With LAK, we obtain for C2 Hf1 Ti2 [P3m1, trigonal] (remark: doubtful: it includes the strain energy of another functional's geometry) an E_form of -0.76 eV/atom.